First-principles data

WC gives ordered LuGaSi0.5Ge1.5O7 [C2/m] (remark: doubtful: it includes the strain energy of another functional's geometry) a ΔE_mix vs. R-3m Lu4SiGe3O14 and R-3m Ga4SiGe3O14 of 0.843 meV per atom.